{"formula": "amorphous phase of In-Ga-Zn-O with 1:4:1 cation stoichiometry", "case": "O atom (bonded to 2 In and 2 Ga at 1.89 to 2.55 Å), defect-free quenched configuration #3", "xc": "HSE06 on r2SCAN geometries", "remark": "such values missed their lab check; a learned potential made the glass", "quadrupole coupling C_Q of ¹⁷O [MHz]": -3.31}
{"formula": "amorphous In-Zn oxide (In:Zn = 1:2)", "case": "O atom (bonded to 2 In and 1 Zn; 2.74 Å from the defect) at interstitial H (charge +1; as a hydroxyl; nearest metals In at 2.5 Å, In at 2.5 Å, In at 2.6 Å, In at 2.7 Å and In at 3.5 Å)", "xc": "LAK on r2SCAN geometries", "remark": "such values missed their lab check; a learned potential made the glass; includes a lasting rearrangement of the glass; the sign means little, as η is near 1", "quadrupole coupling C_Q of ¹⁷O [MHz]": -3.46}